Crystal  Case  Theory  Remark  Thermodynamic charge-state transition energy (+1/-1) measured from the valence band top of amorphous In$_3$GaZn$_2$O$_8$ [eV]
H interstitial near the amorphous HfO$_2$/amorphous In$_3$GaZn$_2$O$_8$ interface  6.2 Å inside a-HfO$_2$ from interface 2, coordinated by 1 O (q = +1) or 3 Hf (q = -1)  TASK  one site in one model; one charge is only metastable; the same calculation in HSE06 missed its lab check  3.13